Calculated properties

compound & symmetry & system & theory & mean nearest-neighbor distance d$_{NN}$(Al) [Å] & mean nearest-neighbor distance d$_{NN}$(Ga) [Å] \\
\hline
Al$_3$Ga$_3$N$_3$P$_2$As & Pm, No. 6 & SL with (m, n) = (1, 1) & r²SCAN & 1.921 & 2.014 \\